Calculated properties

Calculations on reacted PCl3 (split into P (on Rh) and 3 × Cl (on Rh)) on bare Rh(111) (coverage 1.01 per nm²) with r2SCAN on r2SCAN+rVV10 geometries (remark: other products may be lower) yield a Φ (with adsorbate) of 5.16 eV. With r2SCAN on r2SCAN+rVV10 geometries, we obtain for intact adsorbed BuOH on bare W(110) (coverage 0.88 per nm²) a Φ (with adsorbate) of 3.83 eV. With r2SCAN on r2SCAN+rVV10 geometries, we obtain for intact adsorbed SiH2Cl2 on bare NiAl(110) (coverage 1.08 per nm²) (remark: partly dissociated, with a bond stretched by over 18%) a Φ (with adsorbate) of 4.96 eV. With r2SCAN on r2SCAN+rVV10 geometries, we obtain for intact adsorbed GaMe3 on uncovered (110) face of molybdenum (adsorbed at a surface density of 0.89 × 10¹⁴ per cm²) (remark: at best metastable, as a reacted form is lower) a Φ (with adsorbate) of 4.01 eV. With r2SCAN on r2SCAN+rVV10 geometries, we obtain for reacted SiMe3(OEt) (split into C4H11OSi (on Ru) and CH3 (on Ru)) on uncovered (0001) face of ruthenium (adsorbed at a surface density of 0.99 × 10¹⁴ per cm²) (remark: other products may be lower) a Φ (with adsorbate) of 4.22 eV. Calculations on reacted GaMe3 (split into C2H6Ga (on Si and Ti) and CH3 (on Si and Ti)) on bare C54-TiSi2(001) (coverage 0.64 per nm²) with r2SCAN on r2SCAN+rVV10 geometries (remark: the thin slab distorts; the surface is metastable, as it has a lower form; other products may be lower) yield a Φ (with adsorbate) of 3.47 eV. With r2SCAN on r2SCAN+rVV10 geometries, we obtain for reacted MoO2Cl2 (split into ClMoO2 (on Co) and Cl (on Co)) on uncovered (0001) face of cobalt (adsorbed at a surface density of 1.19 × 10¹⁴ per cm²) (remark: other products may be lower) a Φ (with adsorbate) of 5.17 eV. With r2SCAN on r2SCAN+rVV10 geometries, we obtain for intact adsorbed C2H2 on bare Ir(111) (coverage 0.98 per nm²) a Φ (with adsorbate) of 5.11 eV. Calculations on intact adsorbed AlEt3 on bare, unpassivated (110) RuAl (adsorbed at a surface density of 1.00 × 10¹⁴ per cm²) with r2SCAN on r2SCAN+rVV10 geometries yield a Φ (with adsorbate) of 4.02 eV. With r2SCAN on r2SCAN+rVV10 geometries, we obtain for reacted GaEt3 (split into C4H10Ga (on Co and Si) and C2H5 (on Si)) on CoSi₂(111) without adsorbates, its outer trilayer consisting of one Co plane between two Si planes (adsorbed at a surface density of 0.91 × 10¹⁴ per cm²) (remark: other products may be lower) a Φ (with adsorbate) of 4.77 eV. Calculations on intact adsorbed O3 on uncovered (111) face of aluminum (adsorbed at a surface density of 0.91 × 10¹⁴ per cm²) with r2SCAN on r2SCAN+rVV10 geometries (remark: at best metastable, as a reacted form is lower) yield a Φ (with adsorbate) of 4.59 eV. Calculations on intact adsorbed InMe3 on bare (010) surface of NiSi (space group Pnma, b < a and b < c) (adsorbed at a surface density of 0.89 × 10¹⁴ per cm²) with r2SCAN on r2SCAN+rVV10 geometries (remark: the thin slab distorts; the surface is metastable, as it has a lower form; partly dissociated, with a bond stretched by over 18%; at best metastable, as a reacted form is lower) yield a Φ (with adsorbate) of 4.49 eV. Calculations on intact adsorbed SiHMe3 on uncovered (111) face of copper (adsorbed at a surface density of 1.14 × 10¹⁴ per cm²) with r2SCAN on r2SCAN+rVV10 geometries yield a Φ (with adsorbate) of 3.90 eV. Calculations on reacted hexafluorobutadiene (split into C4HF5 (with H from the slab, with no bond to the surface) and HF (with H from the slab, with no bond to the surface)) on (111)-oriented TiN with O on every N site of the next growth layer and H attached to one of every three such O atoms (adsorbed at a surface density of 1.08 × 10¹⁴ per cm²) with r2SCAN on r2SCAN+rVV10 geometries (remark: an idealized termination; other products may be lower) yield a Φ (with adsorbate) of 5.53 eV.